Computed values

compound & symmetry & case & theory & volume [Å³ per atom] \\
\hline
trigonal PtAlCrSe$_{4}$ & P3m1 & - & r²SCAN+rVV10 & 21.5 \\
monoclinic Rh$_{3}$PtIn$_{2}$Sb$_{2}$ & P2/m & - & r2SCAN meta-GGA & 19.4 \\
HfGeF8 & C2/c & - & r²SCAN+rVV10 & 11.7 \\
orthorhombic LiCoN & Pnma & - & r2SCAN meta-GGA & 10.1 \\
orthorhombic Sr$_{4}$NiO$_{5}$ & Pmmn & - & r²SCAN+U & 15.8 \\
monoclinic Ga$_{2}$TaO$_{3}$ & Pc & - & r2SCAN meta-GGA & 14.0 \\
CsSr4YAs4 & Pmc21 & - & r2SCAN meta-GGA & 34.7 \\
rhombohedral ZrTiGe$_{2}$N$_{5}$ & R3m & - & r2SCAN meta-GGA & 11.6 \\
YInW2N6 & P21/m & - & r2SCAN meta-GGA & 13.6 \\
monoclinic Ir$_{2}$AsO$_{5}$ & C2/m & - & r²SCAN+rVV10 & 12.1 \\
cubic Mn$_{2}$Ni$_{2}$SbAs & F-43m & - & r2SCAN meta-GGA & 15.9 \\
rhombohedral MoAl$_{4}$C$_{3}$ & R3m & - & r2SCAN meta-GGA & 12.2 \\
triclinic LaSnTaO$_{6}$ & P-1 & non-spin-polarized & r²SCAN+rVV10 & 13.1 \\
rhombohedral Pt$_{3}$Zn$_{5}$Sn$_{2}$ & R-3m & - & r2SCAN meta-GGA & 17.6 \\
monoclinic Hf$_{5}$Fe$_{2}$Cu & Cm & - & r2SCAN meta-GGA & 18.0 \\
orthorhombic NbCo$_{2}$CdP$_{3}$ & Amm2 & - & r²SCAN+rVV10 & 14.5 \\